Simulation summary

At the r2SCAN+rVV10 level, Fd-3m La2Hf2O7(110) on Im-3m W(110) (remark: an idealized interface; this method failed its lab check) shows an inverse interface capacitance (electronic and ionic response) of 1.6 m²/F and a relaxed-ion equivalent oxide thickness change ΔEOT of 0.5 Å.

At the r2SCAN+rVV10 with HSE06 band edges level, a NiAl (110) contact to InSb (110) (remark: this method failed a lab check: a barrier's change between two metals on one substrate) shows an electron injection barrier of -0.27 eV and a hole injection barrier of 0.35 eV.